DFT results

delta-SrSiO$_{3}$, interstitial boron (B$_\text{i}$) / DFT (r2SCAN) / lattice volume expansion due to a single boron interstitial: 3.5 Å^3 / change in total cell magnetisation on addition of one boron atom: 1 μ_B
tetragonal Nb$_{4}$N$_{3}$, interstitial boron (B$_\text{i}$) / DFT (r2SCAN) / lattice volume expansion due to a single boron interstitial: 5.2 Å^3 / change in total cell magnetisation on addition of one boron atom: 0.00 μ_B